hexagonal Ca3Ag3As2Sb(10-10) in #189, 18.7 Å thick by DFT-r2SCAN => average nearest-neighbor distance 2.823 Å, slab thickness d between the centres of the outermost atoms 17.87 Å, min. internuclear distance 2.604 Å
monoclinic RhPt5Zn6 in #10, neutral vacancy on the Pt sublattice (next to 4 Pt and 8 Zn), relative to the pure elements, supercell of 24 atoms by DFT-r2SCAN => formation enthalpy 1.33 eV
monoclinic FeOBr in #13 by rVV10 => maximum local spin moment 3.453 Bohr magnetons
monoclinic ScSeS in #12 by DFT-HSE06 => theoretical energy gap 0.93 eV